First-principles data

Q: What does r2SCAN+D3(BJ) give for VHfSe₂Te₂ in #10?
A: The calculated bandgap is 0.00 eV.

Task: estimate the HSE06+D3(BJ) result for MoSnS₃Te in #156.
Answer: calculated bandgap 0.00 eV

Task: estimate the GW (G₀W₀@PBE) result for InLa₂NaTe₄ in #10.
Answer: calculated bandgap 0.95 eV

Q: What does PBEsol+DMFT give for CrCaBr₅Cl in #1?
A: The calculated bandgap is 0.00 eV.

Q: What does r2SCAN+rVV10 give for GaBr₂I in #2 (at p = 6 GPa)?
A: The calculated bandgap is 2.49 eV.

Q: What does BEEF-vdW give for TiSn₃S₇Te in #156 (remark: doubtful: it relaxed to a cell whose proportions differ from the given one's by over 8%)?
A: The calculated bandgap is 0.00 eV.

Q: What does BEEF-vdW give for Sc₂MnS₂Se₂ in #1?
A: The calculated bandgap is 1.58 eV.

Task: estimate the AM05 result for IrCr₇ in #139 (remark: doubtful).
Answer: calculated bandgap 0.00 eV

Q: What does HSE give for ordered Al₀.₅In₁.₅SSe₂ in #1?
A: The calculated bandgap is 2.15 eV.

Task: estimate the HSE result for ordered W₀.₅Mo₀.₅N in #156.
Answer: calculated bandgap 0.00 eV

Q: What does r²SCAN give for ordered AlSb₀.₆As₀.₄ in #8 (+2.25% (001) biaxial strain)?
A: The calculated bandgap is 1.35 eV.

Task: estimate the HSE result for chalcopyrite CuBSe₂ in #122 (uniaxially strained by +3% along [110]).
Answer: calculated bandgap 2.28 eV

Q: What does r²SCAN give for ordered InGa₀.₅Al₀.₅O₃ in #187 (at p = 5 GPa)?
A: The calculated bandgap is 2.65 eV.

Q: What does DD-r2SCANH give for zinc-blende MgSe in #216 (+3% (110) biaxial strain)?
A: The calculated bandgap is 4.05 eV.
In the lab, unstrained MgSe (zinc blende, F-43m) shows a band gap of 4.05 eV (300 K).

Task: estimate the HISS result for Sc3VP4 in P3m1.
Answer: calculated bandgap 0.00 eV

Q: What does HISS give for InCsSe in #63?
A: The calculated bandgap is 0.29 eV.